## Ba3Cu2Mg2Sb4 [P-3m1]
DD-RSH-CAM results
calculated largest energy gap near the Fermi level: 0.703 eV
calculated gap between the highest occupied and lowest unoccupied levels: 0.703 eV

## O4PuSr [R-3m]
GGA-PBEsol results
a: 3.890 angstrom
cell length c: 18.19 angstrom

## IrMoTaTi, film with its surfaces parallel to the (110) planes, thickness of about 9 Å, with substitution of the outermost Ir by Co
r²SCAN results
near-Fermi-level density of states (DOS, window half-width ≈ 0.2 eV): 0.690 states/eV per atom

## Al4BaGa2, film with its surfaces parallel to the (110) planes, thickness ≈ 9 Å, indices referred to the ordered cell
optB88-vdW results
calculated band-gap energy: 0.00 eV

## IrMg3Pt2Y3 [P-62m]
HSE results
calculated band-gap energy: 0.00 eV

## Al2Cu3Pd4 [P-3m1]
HSE results
calculated band-gap energy: 0.00 eV

## Cu7Pd2Sn3 [Imm2]
BEEF-vdW results
near-Fermi-level density of states (DOS, window half-width ≈ 0.4 eV): 0.308 states/eV per atom

## Co3Fe2(0001) [R-3m], film thickness 8.1 Å
r²SCAN results
work function φ: 4.22 eV

## Cu5Ni4 [I4/mmm]
GGA-PBEsol results
elastic constant C13: 167.4 GPa
elastic constant C33: 247.3 GPa
elastic constant C44: 114.1 GPa
largest local magnetic moment (spin contribution): 0.123 μB
Poisson's ratio (Hill): 0.330
longitudinal sound velocity v_l (polycrystalline): 5.595 km/s

## Ba3Ca [P-6m2], (11-20) surface, 8.4 Å film
HSEsol results
remark: doubtful: a label or description may not fit the structure that was computed
work function φ: 2.37 eV

## AlLa3Mg(001) [Cmcm], film thickness 5.4 Å
r²SCAN results
near-Fermi-level density of states (DOS, window half-width ≈ 0.2 eV): 1.007 states/eV per atom

## Rh2O3(II)-type Fe2O3(100) [Pbcn], film thickness 6.9 Å
DFT-LDA results
remark: doubtful: it includes the strain energy of another functional's geometry
surface energy: 0.68 J/m²
experiment: Fe2O3 (R-3c): mean surface energy = 1.357 J/m²